{"formula": "AlP (F-43m) with Te on 1.56% of the P sites (3.8×10²⁰ cm⁻³)", "case": "periodic array of neutral dopants, at the undoped r2SCAN lattice, no spin-orbit coupling", "xc": "LAK on r²SCAN geometries", "remark": "not checked against measurements", "rms electron–defect scattering matrix element of the dopant multiplied by supercell volume Ω, for q = 1.15 Å⁻¹ at 0.00 eV from the conduction band edge [eV Å³]": 110}
{"formula": "bromine-doped γ-InSe, R3m, with Br substituting for 3.12% of the Se atoms (5.3×10²⁰ /cm³)", "case": "bulk layered crystal, periodic array of neutral dopants, site beside 3 In (in its layer's upper half, along z), at the undoped r2SCAN+rVV10 lattice, site symmetry 3m, no spin-orbit coupling", "xc": "TASK on r²SCAN+rVV10 geometries", "remark": "not checked against measurements; another form is close in energy, and other methods may prefer it", "rms electron–defect scattering matrix element of the dopant multiplied by supercell volume Ω, for q = 0.94 Å⁻¹ at 0.76 eV from the conduction band edge [eV Å³]": 37}
{"formula": "diamond (Fd-3m) with Sn on 3.12% of the C sites (5.5×10²¹ cm⁻³)", "case": "periodic array of neutral dopants, at the undoped r2SCAN lattice, no spin-orbit coupling", "xc": "TASK on r²SCAN geometries", "remark": "not checked against measurements", "rms electron–defect scattering matrix element of the dopant multiplied by supercell volume Ω, for q = 1.25 Å⁻¹ at 0.34 eV from the conduction band edge [eV Å³]": 39}
{"formula": "cubic SrTiO₃ (Pm-3m) with a 6.25% Hf fraction on the Ti sublattice (1.0×10²¹ cm⁻³)", "case": "periodic array of neutral dopants, at the undoped r2SCAN lattice, no spin-orbit coupling", "xc": "TASK on r²SCAN geometries", "remark": "not checked against measurements; forms that distort the whole host were lower", "rms electron–defect scattering matrix element of the dopant multiplied by supercell volume Ω, for q = 0.80 Å⁻¹ at 0.09 eV from the conduction band edge [eV Å³]": 76}
{"formula": "InSb (F-43m) with As on 3.12% of the Sb sites (4.5×10²⁰ cm⁻³)", "case": "periodic array of neutral dopants, at the undoped r2SCAN+rVV10 lattice, no spin-orbit coupling", "xc": "LAK on r²SCAN geometries", "remark": "not checked against measurements", "rms electron–defect scattering matrix element of the dopant multiplied by supercell volume Ω, for q = 0.83 Å⁻¹ at 0.74 eV from the conduction band edge [eV Å³]": 120}
{"formula": "cubic In₂O₃ (space group Ia-3) in which Se replaces 2.08% of the O atoms (9.5×10²⁰ cm⁻³)", "case": "periodic array of neutral dopants, at the undoped r2SCAN lattice, no spin-orbit coupling", "xc": "TASK on r²SCAN geometries", "remark": "not checked against measurements", "rms electron–defect scattering matrix element of the dopant multiplied by supercell volume Ω, for q = 0.62 Å⁻¹ at 1.21 eV from the conduction band edge [eV Å³]": 25}
{"formula": "heavily tin-doped BP (F-43m, 1.3×10²¹ dopant atoms/cm³ on 3.12% of the boron sites)", "case": "periodic array of neutral dopants, at the undoped r2SCAN lattice, no spin-orbit coupling", "xc": "LAK on r²SCAN geometries", "remark": "not checked against measurements", "rms electron–defect scattering matrix element of the dopant multiplied by supercell volume Ω, for q = 0.69 Å⁻¹ at 0.04 eV from the conduction band edge [eV Å³]": 2}
{"formula": "P-4m2 Si₃Ge with 3.8×10²⁰ As atoms/cm³ occupying 1.04% of the Si positions", "case": "ordered alloy, periodic array of neutral dopants, site beside 2 Si and 2 Ge, at the undoped r2SCAN lattice, site symmetry mm2, no spin-orbit coupling", "xc": "HSE06 on r²SCAN geometries", "remark": "not checked against measurements; another form is close in energy, and other methods may prefer it", "rms electron–defect scattering matrix element of the dopant multiplied by supercell volume Ω, for q = 0.57 Å⁻¹ at 0.21 eV from the conduction band edge [eV Å³]": 18}
{"formula": "Cl-substituted CdTe (F-43m, 1.56% Cl occupancy on the Te site, 2.3×10²⁰ cm⁻³)", "case": "periodic array of neutral dopants, at the undoped r2SCAN+rVV10 lattice, no spin-orbit coupling", "xc": "TASK on r²SCAN geometries", "remark": "not checked against measurements", "rms electron–defect scattering matrix element of the dopant multiplied by supercell volume Ω, for q = 0.42 Å⁻¹ at 0.82 eV from the conduction band edge [eV Å³]": 230}
{"formula": "Si-doped rutile GeO₂ (P42/mnm) with 6.25% of the Ge sites substituted (2.2×10²¹ cm⁻³)", "case": "periodic array of neutral dopants, at the undoped r2SCAN lattice, no spin-orbit coupling", "xc": "TASK on r²SCAN geometries", "remark": "not checked against measurements", "rms electron–defect scattering matrix element of the dopant multiplied by supercell volume Ω, for q = 0.90 Å⁻¹ at 1.89 eV from the conduction band edge [eV Å³]": 41}
{"formula": "BAs (F-43m) with C on 1.56% of the B sites (5.7×10²⁰ cm⁻³)", "case": "periodic array of neutral dopants, at the undoped r2SCAN lattice, no spin-orbit coupling", "xc": "DFT-r2SCAN", "remark": "not checked against measurements; its carriers are neither clearly free nor bound", "rms electron–defect scattering matrix element of the dopant multiplied by supercell volume Ω, for q = 0.66 Å⁻¹ at 0.01 eV from the conduction band edge [eV Å³]": 71}
{"formula": "cubic SrTiO₃ (Pm-3m) with a 12.5% Zr fraction on the Ti sublattice (2.1×10²¹ cm⁻³)", "case": "periodic array of neutral dopants, at the undoped r2SCAN lattice, no spin-orbit coupling", "xc": "TASK on r²SCAN geometries", "remark": "not checked against measurements; forms that distort the whole host were lower", "rms electron–defect scattering matrix element of the dopant multiplied by supercell volume Ω, for q = 0.80 Å⁻¹ at 0.09 eV from the conduction band edge [eV Å³]": 80}